When monoclinic ordered Ba0.2Sr0.8O (space group C2/m) is calculated with DFT-HSE06, the calculated smallest valence-to-conduction band separation at the same k-point is 4.44 eV. When orthorhombic ZnGa2ON2 (space group Cmc2_1) is calculated with DFT-HSE06, the calculated smallest valence-to-conduction band separation at the same k-point is 2.86 eV, the ρ is 5.94 g/cm3 and the E_hull (compound itself excluded from the hull) is 20 meV per atom. We ran DFT-r2SCAN on rhombohedral Y2Zn17 (space group R-3m) and found that its ρ is 7.29 g/cm3, its E_hull (compound itself excluded from the hull) is -11 meV per atom, its cohesion energy is 2.03 eV/atom and its density of states at the Fermi level is 0.21 per eV per atom. We ran DFT-r2SCAN on the hexagonal Sc2Ru3Si(10-13) surface (space group P6_3/mmc) and found that its γ_surf is 2.04 J m⁻².